Simulation summary

CsMnF4 (space group P4/n), neutral F vacancy (3-fold site), 24-atom cell | HISS | computed width of the largest electronic gap close to E_F: 3.948 eV | computed HOMO-LUMO gap: 3.948 eV | total spin moment per cell: 17 μB | maximum local spin moment: 4.349 μB